* pre-reactive complex for gas-phase ligand exchange between RhHCl$_{2}$ and AlH$_{3}$ to form RhH$_{2}$Cl and AlH$_{2}$Cl, in the S = 1 spin state: ωB97X-D3(BJ) entropy at 298 K and 1 bar relative to the separated reactants -144.9 J/(mol K), Rh-Al distance (additional bond between the two reactants) 2.51 Å, Rh-Al Mayer bond order (additional bond between the two reactants) 0.57, H-Al distance (additional bond between the two reactants) 2.09 Å, H-Al Mayer bond order (additional bond between the two reactants) 0.15, total Hirshfeld charge on the first reactant's atoms -0.02 e
* gaseous MoCp(OMe), name: (cyclopentadienyl)(methoxo)molybdenum: G0W0@ωB97X-D3(BJ)//ωB97X-D3(BJ) (remark: not checked against measurements) binding energy of occupied level 1 (counted from the highest, with levels of like energy grouped) 5.9 eV, binding energy of occupied level 2 (counted from the highest, with levels of like energy grouped) 6.7 eV, binding energy of occupied level 3 (counted from the highest, with levels of like energy grouped) 6.8 eV, binding energy of occupied level 4 (counted from the highest, with levels of like energy grouped) 7.1 eV, binding energy of occupied level 5 (counted from the highest, with levels of like energy grouped) 9.3 eV, binding energy of occupied level 6 (counted from the highest, with levels of like energy grouped) 10.8 eV
* amorphous phase of In-Ga-Zn-O with 4:1:1 cation stoichiometry, O atom (bonded to 3 In and 1 Zn; 2.89 Å from the defect) at an O vacancy holding two H (charge 0; as two H on metals; the missing O was bonded to 3 In; nearest metals In at 2.1 Å, In at 2.2 Å, In at 2.2 Å, In at 3.0 Å and In at 3.4 Å): r2SCAN meta-GGA (remark: such values missed their lab check; a learned potential made the glass) quadrupole coupling C_Q of ¹⁷O -2.78 MHz, field-gradient asymmetry η 0.26
* surface reaction CH$_{2}$NH$_{2}$_ads → CH$_{2}$_ads + NH$_{2}$_ads on NiAl(100), Al termination: RPBE//rev-vdW-DF2 (remark: not checked against measurements) reaction energy (each species adsorbed separately) -1.19 eV
* the reaction Ru(C6H6)(chd)* → Ru(chd)* + C6H6* on Ru(10-15) precovered with 5.9 CO per nm², 1.69 nm² cell, chd: 1,3-cyclohexadiene: harmonic transition-state theory on optB88-vdW//rev-vdW-DF2 (remark: the same calculation in rev-vdW-DF2 missed its lab check on clean surfaces' barriers; the barrier may be too high, as the path starts above the reactants' lowest state; any barrier to entering the layer is left out; may be too fast, as any rise to the separated fragments isn't counted) log10 of the reaction probability per collision from the gas (300 °C, if the layer doesn't block it) 0.0
* rutile SnO$_{2}$ [P4$_{2}$/mnm], arsenic incorporated on the oxygen sublattice, μ$_{i}$ = μ$_{i}$(pure element) for every species: HSE06 hybrid DFT (remark: a lower state may be missing; not checked against measurements) formation energy with Fermi level at valence band top (charge +1) 4.75 eV, formation energy with Fermi level at valence band top (charge 0) 7.42 eV
* α-cristobalite SiO2(101) with 4.9 single silanols per nm², reaction O-Ti(C5H5)(NMe2)2* + O3 → O-Ti(NMe2)2(C5H5O3)* (oxidant's insertion; following O-H* + TiCp(NMe2)3 → O-Ti(C5H5)(NMe2)2* + HNMe2; the grafted Ti is bonded to one O of the surface), 1.63 nm² cell: rev-vdW-DF2//r2SCAN+rVV10 (remark: not checked against measurements; a higher saddle may lie on the way; one determinant describes ozone poorly) transition-state energy (relative to the separated reactants) -0.27 eV, reverse barrier 0.54 eV
* single Sn atom adsorbed at an A-type, square-microfaceted step of Ir(111): DFT (PBEsol) energy at the step's foot relative to the terrace -1.188 eV
* H$_{2}$F$_{3}$⁻-mediated Si–O bond scission in the SiO$_{2}$ model cluster Si(OSiH$_{3}$)(OH)F-OSiH$_{3}$ in water, microsolvated by 3 extra waters, 1 mol/L etchant, associative route: r2SCAN-D4/SMD//B3LYP-D4 (remark: this method missed its lab check) Gibbs energy barrier at 25 °C (largest rise from the reactants or any minimum reached first) 30.9 kJ/mol, log10 of the Eyring rate per bond in s⁻¹ (25 °C, 1 mol/L of etchant) 7.4
* GaN, indium–calcium complex (In$_{Ga}$–Ca$_{Ga}$), charge +1, spin 1, about Cs symmetry, nucleus: In with 4 N at 2.08 to 2.12 Å, part of the defect, 4.83 Å from the atom with the most spin: HSE06 hybrid DFT (remark: the isotropic part lacks core polarization) principal ¹¹⁵In hyperfine value (smallest in size) -3.22 MHz, principal ¹¹⁵In hyperfine value (middle in size) -3.84 MHz, principal ¹¹⁵In hyperfine value (largest in size) -3.96 MHz
* aqueous species TiO(C$_{4}$H$_{6}$O$_{5}$)(H$_{2}$O)$_{4}$²⁺, distorted octahedral, singlet, ligand bound by 1 carboxyl O, protonated at alcohol O and carboxyl O ×2; ligand, in any protonation state: L-malate: B3LYP-D4/C-PCM with no outer waters O-H bond length of the most positive H 0.973 Å, zero-point energy 563.8 kJ/mol, coordination number of Ti 6
* reaction Sc(Me-amd)3* → Sc(CH3NC(CH3)NCH2)(Me-amd)2* + H* on Al/Sc-terminated Al3Sc(111) precovered with 2.0 Me-amd per nm², 2.03 nm² cell, Me-amd: N,N'-dimethylacetamidinate: r2SCAN+rVV10//rev-vdW-DF2 (remark: the same calculation in rev-vdW-DF2 missed its lab check on clean surfaces' barriers; the layer rearranges into a higher form than its reference, and a lower one may exist; any barrier to entering the layer is left out) energy of the transition state relative to the gas-phase reactant 0.35 eV